First-principles data

At the HISS level, a vacancy of Hf next to a vacancy of O in monoclinic HfO2 (space group P21/c) (on the O site with 3 Hf neighbours at a mean 2.08 Å, net spin 2 μB at charge +2 and 1 μB at charge +1) (remark: this method missed its lab check) shows a transition level ε(+2/+1) measured from the VBM of 1.12 eV and a transition level ε(+2/+1) measured down from the CBM of 5.45 eV.